DFT results

| Formula | Symmetry | Case | Theory | Remark | Result |
|---|---|---|---|---|---|
| AsS (arsenic(II) sulfide) | C2/c | at 3 GPa | r2SCAN+D3(BJ) | - | hole mass (harmonic mean over directions) 0.686 m_e |
| F12 Mn1 Sn1 Tl4 | R$\bar{3}$m | -1% biaxial strain in the (0001) plane | PBEsol | - | hole mass (harmonic mean over directions) 2.418 m_e; largest spin moment on one atom 2.677 μB; energy relative to the unstrained cell 0.593 meV/atom; mean in-plane stress, positive in tension -0.300 GPa |
| C5H8Se3 | C2/c | - | TASK | - | hole mass (harmonic mean over directions) 2.929 m_e |
| Ag2 F5 O1 Sb1 | Imm2 | - | PBEsol | doubtful | hole mass (harmonic mean over directions) 8.448 m_e |